{"formula": "WC-type tantalum(IV) carbide", "sg": "P-6m2", "case": "neutral vacant C site, 36-site supercell, μ_Ta at the Ta-rich limit", "xc": "PET-MAD-S 1.6 (machine-learned potential)", "defect formation energy [eV]": 0.56}
{"formula": "ordered Ge0.2Si0.8", "sg": "C2/m", "case": "neutral antisite Ge on the Si sublattice (site 1 of 4), 30-site supercell, μ_Si at the Si-rich limit", "xc": "PBE", "defect formation energy [eV]": 0.00}